Calculated properties

1. S1 Sc3 (Cmcm): r2SCAN-L density of states within about 0.2 eV of the Fermi level 0.937 states/eV per atom
2. Bi2 Ga1 Mg1 Mn4 Pd8 (C2/m): r2SCAN net magnetic moment 1.14 μB/atom
3. Au1 Mn2 Pd1 Sb2 (P-4m2): mBEEF net magnetic moment 1.51 μB/atom
4. Cu2 P2 Sn1 (P-3m1): PET-MAD-S 1.6 (machine-learned potential) volume 16.6 Å³/atom